cubic Y3Sn (Pm-3m) / PBEsol / volume: 27 Å³ per atom
kesterite Ag2ZnGeS4 (I-4) / HSE06 / lattice thermal conductivity along a at 300 K by the Boltzmann equation in HSE06: 1.15 W/(m K) / lattice thermal conductivity along b at 300 K by the Boltzmann equation in HSE06: 1.15 W/(m K) / lattice thermal conductivity along c at 300 K by the Boltzmann equation in HSE06: 0.99 W/(m K) / free path beyond which half of the heat is carried at 300 K by the Boltzmann equation in HSE06: 32.9 nm / mean lattice thermal conductivity with one isotope of each element at 300 K by the Boltzmann equation in HSE06: 1.10 W/(m K) / share of the heat-carrying phonons' scattering that is by four-phonon collisions at 300 K by the Boltzmann equation in HSE06: 30.0 %
SiSeS (P21/c) / r²SCAN+rVV10 / computed least direct gap: 3.01 eV
monoclinic TiV2C3 (C2/m) / r2SCAN / net magnetic moment: 0.0 μB per atom
orthorhombic Ca2MnAs2 (Ibam) / Boltzmann equation in r²SCAN+rVV10 / share of the lattice thermal conductivity that is tunnelling between modes at 300 K by the Boltzmann equation in r2SCAN: 4.77 % / mean width of the phonons, as a share of their frequency, at 300 K by the Boltzmann equation in r2SCAN: 1.47 %
MgZnTe2 (P-4m2), (112) surface / r²SCAN+rVV10 / ionization potential: 5.8 eV
trigonal MgBe2N2 (P-3m1) / TASK / computed excess of the least direct gap over the band gap in TASK: 1.36 eV
orthorhombic Hf6PtC4 (Cmcm) / r²SCAN+rVV10 / shear modulus: 138 GPa / Young's modulus: 341 GPa
chalcopyrite magnesium germanium arsenide / r²SCAN+rVV10 / lattice thermal conductivity along a at 300 K by the Boltzmann equation in r2SCAN: 14.29 W/(m K) / lattice thermal conductivity along b at 300 K by the Boltzmann equation in r2SCAN: 14.29 W/(m K) / lattice thermal conductivity along c at 300 K by the Boltzmann equation in r2SCAN: 15.96 W/(m K) / free path beyond which half of the heat is carried at 300 K by the Boltzmann equation in r2SCAN: 165.1 nm / mean lattice thermal conductivity with one isotope of each element at 300 K by the Boltzmann equation in r2SCAN: 15.17 W/(m K) / share of the heat-carrying phonons' scattering that is by four-phonon collisions at 300 K by the Boltzmann equation in r2SCAN: 10.0 %
tetragonal Hf3Si2 (P4/mbm) / linear response in PBEsol / electron-phonon coupling λ: 0.38
monoclinic Sr2VO(PO4)2 (Cc) / r²SCAN+U / free path beyond which half of the heat is carried at 300 K by the Boltzmann equation in r2SCAN+U: 6.8 nm / share of the heat-carrying phonons' scattering that is by four-phonon collisions at 300 K by the Boltzmann equation in r2SCAN+U: 14.6 %
tetragonal lanthanum platinum borocarbide(112) surface (I4/mmm) / r2SCAN / work function: 3.7 eV